Simulation summary

Formula & Case & Method & Remark & in vacuo electronic energy contribution to the free energy of activation at 25 °C [kJ mol⁻¹] & Continuum solvation component of the Gibbs free energy barrier at 25 °C [kJ mol⁻¹] & ΔZPE‡ at 25 °C [kJ mol⁻¹] & Thermal enthalpy term in the activation free energy at 25 °C [kJ mol⁻¹] & Entropy correction (-TΔS) to the Gibbs activation energy at 25 °C [kJ mol⁻¹] \\
\hline
the aqueous cleavage of the Si-C bond of SiF3-CH2SiH3 (a cluster model of SiC or SiCO) by water & 3 further explicit waters, in pure water, associative path & ωB97M-V/SMD//B3LYP-D4 & this method missed its lab check & 125.6 & -21.8 & -1.0 & -2.3 & 49.6 \\
aqueous Ga(OH)2(H2O)-NHGa(OH)2(H2O) + HF reaction (Ga–N cleavage, GaN cluster model) & 3 additional explicit H₂O, etchant at 1 mol L⁻¹, path starting with binding of the new group at the metal center & ωB97M-V/SMD//B3LYP-D4 & this method missed its lab check; the metal has fewer neighbors than in many solids, so may react far more easily than its film; the metal may hold too few waters; ωB97M-V's barriers on metals are below measured ones; forms with a further bridge, which can be much lower, were left out & 80.6 & -13.8 & -12.1 & -0.3 & -1.2 \\